(100)-oriented orthorhombic lanthanum titanium trioxide surface [Pnma, orthorhombic], 8.4 Å thick film | HSE06 | mean density of states in a window of roughly ±0.2 eV centred on EF: 0.405 states/eV per atom
CoGa2Al6 [P-62m], (10-10) surface, 17.8 Å film | HSE03 (remark: doubtful: it includes the strain energy of another functional's geometry) | surface formation energy: 0.96 J m-2
(100)-oriented LaCoGe3 surface [I4mm, tetragonal], 4.3 Å thick film | PBEsol+DMFT | largest persistent d-electron local moment in the paramagnet: 0.547 Bohr magnetons | largest unscreened (instantaneous) d-shell local moment: 1.479 Bohr magnetons | quasi-particle mass in units of the bare band mass: 1.500
(110)-oriented TiNbVIr surface [F-43m, cubic], 6.5 Å thick film | r²SCAN+SOC | computed VBM–CBM gap: 0.00 eV
WMo3C4 [Pmn2_1, orthorhombic], neutral Mo-on-W antisite defect, supercell size: 32 atoms | HSE06 | mean density of states in a window of roughly ±0.4 eV centred on EF: 0.154 states/eV per atom
Y3TaO7 [Cmcm, orthorhombic], Hf incorporated on the Ta sublattice, on 1 of 4 sublattice sites | LDA (remark: doubtful) | total magnetization of the cell: 0.142 Bohr magnetons | largest on-site spin moment: 0.052 Bohr magnetons
NiCu5Al4 [Cm, monoclinic], neutral Cu vacancy (next to 6 Al, 4 Cu and 2 Ni), supercell size: 30 atoms, reference: pure elements | PBEsol | defect formation energy: 0.99 eV
Cd2HgSeTe2 [I-4m2] | Stillinger-Weber (force field) | cell volume per atom: 31.7 A^3/atom
WNi2Cu [P4/mmm, tetragonal] | LDA | computed VBM–CBM gap: 0.00 eV
GaNbO4 [P2/c], Mo substituting for Nb, 1 in 8 | r²SCAN+D3(BJ) | total magnetization of the cell: 1 Bohr magnetons | largest on-site spin moment: 0.561 Bohr magnetons
KHTeOF4 [P21] | HSE06 | computed largest energy gap near the Fermi level: 6.717 eV | computed E_LUMO − E_HOMO: 6.717 eV
beta-diniobium carbide, Sr incorporated on the Nb sublattice, on 1 of 18 sublattice sites | optB88-vdW (remark: doubtful: it includes the strain energy of another functional's geometry) | substitution energy: 4.25 eV